Simulation summary

Task: estimate the r²SCAN result for the (210) surface plane of C15b ZrCu5.
Answer: surface energy per unit area 1.9 J/m2

Q: What does HSE give for CaPbSn2O6 in Pmc2_1?
A: The calculated bandgap is 3.1 eV.

Q: What does r2SCAN+rVV10 give for Bi2In3O4F7 in P2/c?
A: The net spin moment is 0.0 Bohr magnetons per atom.

Q: What does r²SCAN give for Cr2P in P2_1/m (spin-paired calculation)?
A: The ΔHf is -0.2 eV per atom.